First-principles data

PBEsol gives the (1 0 0) surface of La4SnSe3 [I4/mmm] (15.4 Å film) a surface energy γ of 0.59 J m⁻².

PBEsol+DMFT predicts that K2PdH6 [Fm-3m] has a largest persistent d-electron local moment in the paramagnet of 0.010 μ_B and a largest instantaneous d-shell magnetic moment of 0.835 μ_B.

HSE06 predicts that the (1 0 0) surface of TiV5 [Cmmm] (8.6 Å film) (remark: doubtful: it includes the strain energy of another functional's geometry) has a surface energy γ of 2.40 J m⁻².

HSE06 predicts that a neutral Mg vacancy (next to 10 Mg and 2 Zn) in Mg14ZnGa [P-6m2] (48-atom cell, from the pure elements) (remark: doubtful: it includes the strain energy of another functional's geometry) has a defect formation energy of 0.58 eV.

HISS+SOC gives the (1 0 1) surface of Ca4SnP [P4/mmm] (8.2 Å film) an electron work function of 1.90 eV.

HSE06 predicts that ordered Sr0.75Ca0.25Zn [P4/mmm] has a DOS near EF (about ±0.4 eV) of 0.615 states/eV per atom.

r2SCAN+rVV10 predicts that a neutral hydrogen interstitial in CsRbIn2O2 [Cm] (36-atom cell) has a net spin magnetisation per cell of 1 μ_B and a largest atomic spin magnetic moment of 0.103 μ_B.

MACE-MPA-0 (machine-learned potential) gives BeZn7Te8 [Amm2] an incompressibility of 48 GPa.

HSE06 predicts that a neutral Pd vacancy (site 7 of 7) in Pt3Pd13 [Amm2] (32-atom cell) has a DOS near EF (about ±0.4 eV) of 1.144 states/eV per atom.

LDA predicts that Ti4BiN2S [P-6m2] has a DOS near EF (about ±0.4 eV) of 0.529 states/eV per atom.

HSE06 gives the (100) surface of Sc3Ir2Ga4 [C2/m] (8.5 Å film) a DOS near EF (about ±0.2 eV) of 0.544 states/eV per atom.

MACE-MPA-0 (machine-learned potential) gives the (1 0 0) surface of MnNi5 [Cmmm] (7.0 Å film) a surface energy γ of 2.77 J m⁻².

HSE06 gives the (0 0 1) surface of MnTiF6 (manganese(II) hexafluorotitanate) [Fm-3m] (7.9 Å film) a largest atomic spin magnetic moment of 4.385 μ_B.

HSE06 predicts that CsRb2In9 [I-4m2] (remark: doubtful: it includes the strain energy of another functional's geometry) has a ΔE_mix vs. I-4m2 CsIn3 and I-4m2 RbIn3 of 3.946 meV per atom.

r2SCAN predicts that the (1 0 0) surface of SrAg2SbAs [P4/nmm] (9.2 Å film) has an electron work function of 4.35 eV.

PBEsol predicts that the (0 0 1) surface of Ag8Cu [P-1] (18.3 Å film) has a DOS near EF (about ±0.2 eV) of 0.275 states/eV per atom.

HSE06 gives a film with its surfaces parallel to the (10-10) planes of Ba7Sr4Ca (about 12 Å thick (on the ordered crystal's own axes), with Rb for the outermost Ba) an electron work function of 2.21 eV.

r2SCAN predicts that Fe2Co2PtNi [P-3m1] has a DOS near EF (about ±0.2 eV) of 0.383 states/eV per atom, a spin polarisation of the electronic states near the Fermi level of -31.78 % and a largest atomic spin magnetic moment of 3.008 μ_B.

PBEsol gives boron incorporated on the aluminum sublattice (site 2 of 3) in ordered In0.25Al0.75P [Pm] (1 in 12) a substitution energy E_sub of 1.43 eV.

PBEsol gives a neutral Ni interstitial in Ca2CoNi3As4 [P-4m2] (30-atom cell) a DOS near EF (about ±0.4 eV) of 0.560 states/eV per atom, a spin polarisation of the electronic states near the Fermi level of -12.70 %, a net spin magnetisation per cell of 3.828 μ_B and a largest atomic spin magnetic moment of 0.936 μ_B.

r2SCAN gives V2AlN [P63/mmc] an a-axis length of 2.844 angstrom, a c-axis lattice parameter of 13.13 angstrom, a mass density of 5.156 g cm⁻³, a mean NN distance of 2.171 angstrom and a minimum interatomic distance of 1.992 angstrom.

HSE06 predicts that the (1 0 0) surface of GdTe2 (gadolinium ditelluride) [P4/nmm] (8.8 Å film) has a VBM depth below vacuum of 5.26 eV.

r2SCAN gives antimony incorporated on the vanadium sublattice in shcherbinaite (vanadia) (1 in 8) (remark: doubtful) a b-axis length of 11.63 angstrom, a c-axis lattice parameter of 4.336 angstrom and a ΔV/V (per-atom volumes) of 1.158 %.

PBEsol gives BaAg2In2 [P4/nmm] (remark: without LO-TO splitting) a highest optical phonon frequency at Γ of 149 cm⁻¹.